| Formula | Functional | Remark | Result |
|---|---|---|---|
| Hg0.4375Mg0.5625Se/AlAs0.25Sb0.75 on Hg0.4375Mg0.5625Se(110) | HSE06 with spin–orbit coupling | - | hole barrier from the first layer into the second -1.184 eV; computed first layer's gap 1.576 eV; computed second layer's gap 1.468 eV |
| CaZrO3/Ca0.5Ba0.5HfO3 heterojunction, pseudomorphic on CaZrO3(001) | a dielectric-dependent hybrid with spin–orbit coupling | - | hole barrier from the first layer into the second 0.031 eV; computed first layer's gap 6.155 eV; computed second layer's gap 5.950 eV |
| LaY0.5Al0.5O3/KNbO3 heterojunction, pseudomorphic on LaY0.5Al0.5O3(001) | a dielectric-dependent hybrid with spin–orbit coupling | - | hole barrier from the first layer into the second -0.207 eV; computed first layer's gap 6.715 eV; computed second layer's gap 2.857 eV |
| Sr0.5Ba0.5HfO3/Bi0.5La0.5ScO3 heterojunction, pseudomorphic on Sr0.5Ba0.5HfO3(001) | a dielectric-dependent hybrid with spin–orbit coupling | - | hole barrier from the first layer into the second -1.236 eV; computed first layer's gap 6.000 eV; computed second layer's gap 3.858 eV |
| SrHf0.5Ti0.5O3/SrZrO3 on KTaO3(001) | a dielectric-dependent hybrid with spin–orbit coupling | - | hole barrier from the first layer into the second 0.284 eV; computed first layer's gap 4.735 eV; computed second layer's gap 5.897 eV |
| KSb0.25Ta0.75O3/YInO3 heterojunction, pseudomorphic on SrTiO3(001) | a dielectric-dependent hybrid with spin–orbit coupling | - | hole barrier from the first layer into the second -0.711 eV; computed first layer's gap 4.285 eV; computed second layer's gap 4.898 eV |
| GaSb/CdTe0.5625S0.4375 heterojunction, pseudomorphic on GaSb(110) | HSE06 with spin–orbit coupling | - | hole barrier from the first layer into the second 0.997 eV; computed first layer's gap 0.593 eV; computed second layer's gap 1.251 eV |
| β-Ga1.25Al0.75O3/β-Ga1.5Al0.5O3 heterojunction, pseudomorphic on β-Al1.5Ga0.5O3(−201) | a dielectric-dependent hybrid with spin–orbit coupling | this method failed a lab check: barrier for holes | hole barrier from the first layer into the second -0.097 eV |
| BaTiO3/SrTi0.5Sn0.5O3 heterojunction, pseudomorphic on SrTi0.5Sn0.5O3(001) | a dielectric-dependent hybrid with spin–orbit coupling | - | hole barrier from the first layer into the second 0.607 eV; computed first layer's gap 3.199 eV; computed second layer's gap 5.251 eV |
| K0.5Na0.5NbO3/La0.5Bi0.5ScO3 on K0.5Na0.5NbO3(001) | a dielectric-dependent hybrid with spin–orbit coupling | - | hole barrier from the first layer into the second -0.907 eV; computed first layer's gap 3.067 eV; computed second layer's gap 3.773 eV |
| Ga0.625Al0.375N/Ga0.75Al0.25N heterojunction, pseudomorphic on GaN(0001) | HSE06 with spin–orbit coupling | this method failed a lab check: barrier for holes | hole barrier from the first layer into the second -0.056 eV |
| Ge/Al0.1875Ga0.8125As0.5625P0.4375 heterojunction, pseudomorphic on GaAs(110) | HSE06 with spin–orbit coupling | - | hole barrier from the first layer into the second 0.853 eV; computed first layer's gap 0.711 eV; computed second layer's gap 1.808 eV |
| BaGe0.5Ti0.5O3/Ba0.5Pb0.5Zr0.5Ge0.5O3 heterojunction, pseudomorphic on SrTiO3(001) | a dielectric-dependent hybrid with spin–orbit coupling | - | hole barrier from the first layer into the second -0.580 eV; computed first layer's gap 4.408 eV; computed second layer's gap 4.183 eV |
| SrSnO3/YLuO3 heterojunction, pseudomorphic on SrSnO3(001) | a dielectric-dependent hybrid with spin–orbit coupling | - | hole barrier from the first layer into the second -1.091 eV; computed first layer's gap 4.281 eV; computed second layer's gap 6.369 eV |
| BiInO3/K0.5Ag0.5NbO3 on NdScO3(001) | a dielectric-dependent hybrid with spin–orbit coupling | - | hole barrier from the first layer into the second 0.237 eV; computed first layer's gap 3.551 eV; computed second layer's gap 2.705 eV |
| BiInO3/LaLu0.5Sc0.5O3 heterojunction, pseudomorphic on BiInO3(001) | a dielectric-dependent hybrid with spin–orbit coupling | - | hole barrier from the first layer into the second 0.613 eV; computed first layer's gap 3.432 eV; computed second layer's gap 6.326 eV |